Calculated properties

Task: estimate the rev-vdW-DF2 result for Rh(C2H4)2Cp adsorbed on Rh(211) precovered with 15.7 H per nm² (supercell area of 1.78 nm²) (remark: this method missed its lab check on clean surfaces).
Answer: formation energy (against Rh(C2H4)2Cp(g)) -0.84 eV